{"formula": "SnSiGeO₆", "sg": "P1", "xc": "B3LYP", "remark": "doubtful: it includes the strain energy of another functional's geometry", "mixing energy relative to SnSi₂O₆ and SnGe₂O₆ in the C2 structure [meV/atom]": 4.603}